DFT-r2SCAN run on orthorhombic Mn5B6(151) in Cmmm, no. 65 finished: surface energy = 2.47 J/m2
DFT-r2SCAN run on monoclinic TiInCuTe3(101) in P2_1/m, no. 11 finished: surface energy = 0.22 J/m2
DFT-r2SCAN run on Hf2SiB in I41md, (116) surface finished: surface energy = 2.40 J/m2
DFT-r2SCAN run on Ca2Mg2Hf3ZrO12 in P41, (100) surface finished: surface energy = 1.38 J/m2
DFT-r2SCAN run on Pd3P in Pnma, (011) surface finished: surface energy = 1.32 J/m2
DFT-r2SCAN run on triclinic ZrHf3MgCa3O12(100) in P1, no. 1 finished: surface energy = 1.42 J/m2
DFT-r2SCAN run on beta-MgPd3 in Pm-3m, (111) surface finished: surface energy = 1.37 J/m2
DFT-r2SCAN run on FeB-type PtY(102) finished: surface energy = 1.28 J/m2
DFT-PBEsol run on orthorhombic Ga3Ti4Lu2N3(310) in Cmcm, no. 63 finished: surface energy = 1.82 J/m2
DFT-r2SCAN run on hexagonal Ga4Ti8N(10-11) in P6_3/mmc, no. 194 finished: surface energy = 1.66 J/m2
DFT-r2SCAN run on Hf3P in I-4, (101) surface finished: surface energy = 2.10 J/m2
DFT-r2SCAN run on orthorhombic PbGeO4(111) in Pbcn, no. 60 finished: surface energy = 1.04 J/m2